Calculated properties

PBEsol run on orthorhombic Cu₂V (No. 71) finished: electronic density of states near the Fermi level (within about 0.2 eV) = 0.679 states/eV per atom, mean Fermi velocity ⟨v_F⟩ = 2.599 10⁵ m/s, Voigt–Reuss–Hill shear modulus = 53.00 GPa, Hill Young's modulus E_H = 145.2 GPa, ħω_p (directional average) = 3.950 eV, orientation-averaged ρλ product = 13.70 10⁻¹⁶ Ω m²
r2SCAN run on tetragonal NiPdSi₂Zr (No. 119) finished: electronic density of states near the Fermi level (within about 0.2 eV) = 0.558 states/eV per atom